Simulation summary

We ran r²SCAN on IrCo$_{5}$Ni (space group Cmmm) (remark: doubtful) and found that its enthalpy of formation is 0.00 eV atom⁻¹.
We ran HSE on V$_{5}$CuC$_{2}$ (space group Immm) and found that its enthalpy of formation is -0.40 eV atom⁻¹.
We ran GGA-PBEsol on Y$_{3}$Ga$_{5}$O$_{12}$ (space group Ia$\bar{3}$d) and found that its enthalpy of formation is -2.64 eV atom⁻¹.
We ran RPA@r²SCAN on WCu3 (space group Immm) and found that its enthalpy of formation is 0.47 eV atom⁻¹.
When Pt$_{5}$Ni$_{3}$ (space group I$\bar{4}$m2) is calculated with r²SCAN (remark: doubtful), the enthalpy of formation is -0.09 eV atom⁻¹.
When Zr$_{2}$Cu$_{3}$AgSn$_{4}$ (space group C222) is calculated with revTPSS (remark: doubtful: it includes the strain energy of another functional's geometry), the enthalpy of formation is -0.09 eV atom⁻¹.
We ran DFT-LDA on HgRhSi$_{2}$ (space group P4/nmm) (remark: doubtful: it includes the strain energy of another functional's geometry) and found that its enthalpy of formation is -0.20 eV atom⁻¹.
When CaPdCl$_{4}$ (space group I4/mcm) is calculated with MACE-MPA-0 (machine-learned potential), the enthalpy of formation is -1.49 eV atom⁻¹.
When AuSn4InSb4 (space group P2) is calculated with r²SCAN (remark: doubtful: it includes the strain energy of another functional's geometry), the enthalpy of formation is 0.14 eV atom⁻¹.
We ran rVV10 on NiSnBi (space group R$\bar{3}$m) and found that its enthalpy of formation is -0.04 eV atom⁻¹.
We ran SCAN on CaRuO$_{4}$ (space group I4$_{1}$/amd) (remark: doubtful: it includes the strain energy of another functional's geometry) and found that its enthalpy of formation is -1.73 eV atom⁻¹.
When BaPtPb$_{3}$ (space group I4mm) is calculated with vdW-DF-C09, the enthalpy of formation is -0.46 eV atom⁻¹.
We ran AM05 on CrRh$_{2}$S$_{4}$ (space group Fd$\bar{3}$m) (remark: doubtful: it includes the strain energy of another functional's geometry) and found that its enthalpy of formation is -0.38 eV atom⁻¹.
When Pd$_{5}$Cu$_{3}$ (space group P4/mmm) is calculated with r²SCAN+D3(BJ)-ATM, the enthalpy of formation is -0.08 eV atom⁻¹.
When PbSi$_{4}$O$_{9}$ (space group P$\bar{6}$c2) is calculated with WC (remark: doubtful: it includes the strain energy of another functional's geometry), the enthalpy of formation is -2.52 eV atom⁻¹.
We ran DFT-LDA on NbIr$_{2}$Co (space group Cmcm) (remark: doubtful: it includes the strain energy of another functional's geometry) and found that its enthalpy of formation is -0.52 eV atom⁻¹.